When a pristine Si–O bond near the a-SiO₂/a-InGaZnO₄ interface (structural model 2) (0.8 Å into the amorphous SiO2 from interface 2, total charge 0, reaction: Si-O + H2 → Si-H + H-O) is calculated with HISS (remark: one path at one site in one model; an end point may not be fully relaxed; not checked against measurements), the energy of the final state relative to the neutral site alone and H2 in the gas is 1.80 eV.